Calculated properties

The reaction Ga-O + H2O → Ga-OH + H-O of one molecule with one Ga-O bond in a-Ga₂O₃ (lowest-lying among such bonds considered) was studied in r2SCAN+rVV10 (remark: this method missed its lab check on reaction energies; a learned potential made the glass; the search is unsure in glasses with a metal; the attacked bond doesn't fully break), where its reaction energy (from the free gas and the empty glass, negative if favourable) equals -1.34 eV.